crystal & space group & system & theory & remark & result & experimental value \\
\hline
Ga8Se3S5 & P3m1, no. 156 & neutral sulfur vacancy (site 2 of 5), 48 atoms per supercell, pure elements as reference & r2SCAN-L & doubtful: it includes the strain energy of another functional's geometry & ΔEf 3.2 eV & - \\
Zr5C4N & Immm & neutral Zr vacancy (site 3 of 3), 30-atom cell, from the pure elements & PET-MAD-S 1.6 (machine-learned potential) & - & ΔEf 7.3 eV & - \\
dipalladium silicide & P4/nmm, no. 129 & (100)-oriented surface, d_slab = 9.3 Å & DFT-LDA & - & theoretical band gap Eg 0.0 eV & bulk Pd2Si (P-62m): band gap = 0 eV (a metal, no gap) \\
FePdP & P4/nmm, no. 129 & arsenic atom occupying a phosphorus lattice site, 1 in every 8 substituted & MVS & - & electronic DOS in a window of about ±0.4 eV centered on the Fermi energy 0.759 states/eV per atom; spin polarization near the Fermi level -67.51 %; total spin moment ms of the cell 7.677 μ_B; highest spin moment of any atom 1.189 μ_B & - \\
MoFe4 & I4/mmm, no. 139 & (101)-oriented surface, d_slab = 8.4 Å & PET-OMat-S (machine-learned potential) & - & surface energy per unit area 2.8 J/m2 & - \\
Pd5Au2Cu & I4/mmm, no. 139 & platinum atom occupying a palladium lattice site (next to 4 Au and 8 Pd), 1 in every 20 substituted & PET-OMAD-S (machine-learned potential) & - & substitution energy 0.0 eV & - \\
CoCu2Al & C2/m, no. 12 & (010)-oriented surface, d_slab = 5.4 Å & r2SCAN meta-GGA & - & electronic DOS in a window of about ±0.2 eV centered on the Fermi energy 0.452 states/eV per atom; highest spin moment of any atom 1.834 μ_B & - \\
GdCo2B2 & I4/mmm, no. 139 & - & r2SCAN meta-GGA & - & formation energy -0.5 eV atom⁻¹ & - \\
perovskite strontium hafnium sulfide & Pnma, no. 62 & (100)-oriented surface, d_slab = 14.1 Å & vdW-DF3-opt1 & - & E_vac − E_VBM 6.2 eV & - \\
Hf2Ta3VC6 & C2/m & (100) surface, 9.4 Å film & HSE12s & - & theoretical band gap Eg 0.0 eV & - \\
YCo2P2 & P4/nmm, no. 129 & - & r2SCAN meta-GGA & - & formation energy -1.0 eV atom⁻¹ & - \\
Mg3AgCu2 & P4/mmm, no. 123 & neutral copper vacancy, 24 atoms per supercell, pure elements as reference & optB88-vdW & doubtful: it includes the strain energy of another functional's geometry & ΔEf 0.5 eV & - \\